Computed values

RuAsP (space group P2/m), neutral Ru-on-As antisite, 24-atom cell by r²SCAN => calculated HOMO-LUMO energy gap ΔEHL 0.000 eV
Pt2AgSe3 (space group P-3m1), neutral Ag-on-Pt antisite defect (Ag_Pt) (6-fold site), 36-atom cell by HSE => calculated HOMO-LUMO energy gap ΔEHL 0.000 eV
BaSrMgPd (space group R3m), neutral Pd-on-Sr antisite, 28-atom cell by r²SCAN => mean outward relaxation of the nearest neighbours around the defect -0.044 angstrom, max. displacement of host atoms 0.255 angstrom
RhPd2In4 (space group I4/mmm), neutral vacancy on the Rh sublattice (V_Rh), 28-atom cell, from the pure elements by r²SCAN => formation energy 0.89 eV
Cs2CeCl6 (space group P-3m1), (0001) surface, 12.0 Å film by HSE => mean distance to the closest neighbouring atom 2.853 angstrom, height difference between the highest and lowest nuclei in the film 9.157 angstrom, minimum distance between any two atoms 2.595 angstrom
SnGe4Si (space group Cm) by HSE => lattice parameter a 13.56 angstrom, length of lattice vector b 4.088 angstrom, cell parameter along the c axis 5.788 angstrom, ρ 5.000 g/cc, mean distance to the closest neighbouring atom 2.465 angstrom, β (conventional cell) 115.2 deg
CoGa4Al (space group I4/mcm), neutral Al-on-Co antisite defect (Al_Co), 24-atom cell, from the pure elements by r2SCAN+rVV10 => formation energy 1.94 eV
In6P2AsSb3 (space group Pmm2), Cd atom occupying an In lattice site (Cd_In) (site 6 of 6), 1 in 12 by r²SCAN => ΔE_sub 0.64 eV
Ti3TaN (space group Pm-3m), C atom occupying a N lattice site (C_N), 1 in 8 by HSE => mean density of states in a window of roughly ±0.4 eV centred on EF 0.448 states/eV per atom
IrSe2 (space group Pnma), Nb substituting for Ir (site 2 of 2), 1 in 16 by r2SCAN+D3(BJ) => calculated HOMO-LUMO energy gap ΔEHL 0.000 eV
Pd8AuIn2 (001) surface (space group C2/m), 12.1 Å film by GGA-PBEsol => mean density of states in a window of roughly ±0.2 eV centred on EF 0.668 states/eV per atom
NiCr2S4 (001) surface (space group C2/m), 10.3 Å film by GGA-PBEsol => electron work function 5.26 eV